[r2SCAN+rVV10//rev-vdW-DF2] CH2C(O)CHO adsorbed on the Cu (111) facet (remark: the same calculation in rev-vdW-DF2 missed its lab check): energy of formation from CH4(g), H2O(g) and H2(g) = 4.86 eV
[r2SCAN+rVV10] As dangling bond (backed by one Al, one Ga and one In) near the interface of Al2O3 on As-terminated In0.5Ga0.5As(001), 1.1 Å into the In0.5Ga0.5As from interface 1, the upper As-terminated (001) face of In0.5Ga0.5As against Al2O3, total charge 0, reaction: among the atoms of As• + H2O, a step that breaks O-H and forms As-H (remark: one path at one site in one model; a more direct path may be much lower; may include a change elsewhere in the stack; not checked against measurements): ΔETS vs. DB⁰ + H2O(g) = -0.44 eV
[r2SCAN+rVV10] SiH2I2 adsorbed at the a-Si3N4 surface with 4.3 nm⁻² NH2 and 4.3 nm⁻² NH, 0.86 intact molecules per nm² (remark: partly dissociated, with a bond stretched by over 18%; one small patch, and a learned potential made the glass; the surface is metastable, as it has a lower form): Bader charge on the adsorbate (net, positive for electron loss) = -0.01 e, vacuum level shift ΔE_vac due to adsorption = 1.72 eV
[DLPNO-CCSD(T)/CBS//B3LYP-D4 plus ωB97M-V/SMD solvation] solution-phase reaction Si(CH3)(OSiH3)3 + NH3 → Si(CH3)(NH2)(OSiH3)2 + SiH3(OH) (solvent: water), solutes in molecular (undissociated) form, 1 M in pure water, implicit solvation only (remark: checked against only a few measurements): ΔrG(25 °C) = 56.8 kJ mol⁻¹
[TASK on r2SCAN geometries] InGaZnO4 (R3m) containing 3.1×10²¹ cm⁻³ of Ta_Zn defects (25% of Zn sites), layered Ga/Zn ordering, periodically repeated neutral impurities of Cs symmetry, r2SCAN lattice of the pure host crystal, spin-orbit coupling not included (remark: not checked against measurements; another form is close in energy, and other methods may prefer it; dopant states pin the Fermi level, so the carrier count is an estimate): doping-induced conduction band edge shift (aligned at the host cores) = -0.296 eV, remaining spectral weight at the bottom of the conduction band = 96 %, CBM weight on Ta = 2.4 %, CBM spin splitting (minority − majority) = 0.203 eV
[hybrid DFT (HSE06)] β-gallium(III) oxide, point defect N(i), total magnetic moment 1 μB for q = 0 and 0 μB for q = -1, metastable configuration at q = -1 (remark: such energies were too low in their lab check): vertical optical transition energy for electron ionization at q = -1 = 1.80 eV
[LAK on r2SCAN geometries] amorphous InGaZnO4 generated with a cooling rate of 270 K/ps, Ga atom (bonded to 4 O at 1.80 to 1.91 Å), sample 4, generated by quenching, no defect introduced (remark: such values missed their lab check; a learned potential made the glass): ⁷¹Ga quadrupole coupling C_Q (eQV_zz/h) = 21.6 MHz
[r2SCAN+rVV10//rev-vdW-DF2] reaction 19/12 TiSi2(s) + TiCpCl3(g) → 19/6 SiC(s) + 11/6 TiC(s) + 3/4 TiCl4(g) + 5/2 H2(g) (remark: this method missed its lab check, putting depositions too far uphill): ΔE_elec of reaction = -2.66 eV, Gibbs reaction energy at 200 °C, all gases at 1 bar each = -4.21 eV, Gibbs reaction energy at 300 °C, all gases at 1 bar each = -4.41 eV, Gibbs reaction energy at 400 °C, all gases at 1 bar each = -4.60 eV
[hybrid DFT (HSE06)] O_i near the a-HfO2/a-In3GaZn2O8 interface, 1.8 Å into the amorphous In3GaZn2O8 from interface 1, bonded to 1 Hf + 1 O at charge +2, bonded to 1 Hf + 2 Zn at charge -2 (remark: one site in one model): spin-only total magnetic moment of the supercell, charge state 0 = 0.00 μ_B, nearest-neighbour distance of the O atom (O–O), q = 0 = 1.417 Å, partial charge of the oxygen atom from intrinsic atomic orbitals, charge state 0 = -0.42 e
[PBE0-D3(BJ)//ωB97X-D3(BJ)] gas-phase dissociative ionization e⁻ + Ga(OMe)2 → Ga(OMe) + OCH3⁺ (rearranged) + 2 e⁻ (remark: not checked against measurements): reaction threshold energy from thermochemistry at 0 K = 8.81 eV
[r2SCAN+rVV10] Si-doped monoclinic HfO2 (P21/c) with 3.12% of cation sites doped and uncompensated O vacancies on 3.12% of O sites, zero stress, one Hf31SiO62 special quasirandom structure (SQS): Bader charge of Si (average) = 0.91 e, Bader charge of Hf (average) = 2.70 e, Bader charge of O (average) = -1.37 e
[r2SCAN+rVV10//rev-vdW-DF2] adlayer of TiCp on Si-terminated C49-TiSi2(021) (axes a < c < b), in-plane cell area 1.36 nm² (remark: not checked against measurements; at best metastable in rev-vdW-DF2; a forced packing, past saturation): integral formation energy per adsorbate at 5.2 nm⁻², Ti(s)/CH4(g)/H2(g) references = 5.01 eV
[hybrid DFT (HSE06)] m-hafnia, point defect In(Hf), overall spin moment 1 μB when the defect charge is 0, 0 μB when it is -1 (remark: the same atoms are lower as another defect; the host also self-traps holes; from an extrapolated curve; such barriers missed their lab check, and real ones can be far lower): classical activation energy for hole capture at charge -1, from the CC diagram = 0.07 eV, Marcus activation energy for hole capture by the defect in charge state -1 = 0.10 eV
[DFT (r2SCAN)] substitutional fluorine impurity (F_O) in amorphous In-Ga-Zn-O of composition In:Ga:Zn = 1:4:1, fourfold oxygen site, bonds of 1.96 and 1.98 Å to Zn, 2.02 Å to Ga and 2.17 Å to In before defect formation (remark: a learned potential made the glass; not checked against measurements; one site in one model): trap depth Ec − Et (-/+) = -0.55 eV
[PBE0-D3(BJ)//ωB97X-D3(BJ)] gas-phase dissociative electron attachment e⁻ + tBuNH2 → (CH3)2CNH2⁻ + CH3, parent molecule: tert-butylamine (remark: not checked against measurements): reaction threshold energy from thermochemistry at 0 K = 3.67 eV
[rev-vdW-DF2] ligand loss from adsorbed Rh(cyclo[C(CHCH3)CHCHCHCH])(chd) to give Rh(chd)* and cyclo[C(CHCH3)CHCHCHCH]* on Rh(111), chd: 1,3-cyclohexadiene (remark: this method puts whole depositions too far uphill): ΔE_rxn (species adsorbed separately) = -0.38 eV